ωB97M-V/SMD//B3LYP-D4 with no outer waters gives the [Fe(C4H5NO4)(H2O)3]⁺ cation in water (distorted octahedral, sextet, ligand bound by 1 amine N and 2 carboxyl O; ligand, in any protonation state: iminodiacetate) a WBI of the Fe–O bond to the ligand's carboxyl group of 0.38, a WBI of the Fe–N bond to the ligand's amino group of 0.27, a WBI_min(Fe–OH2) of 0.20 and a highest Wiberg bond index (WBI) between Fe and a coordinated water molecule of 0.22.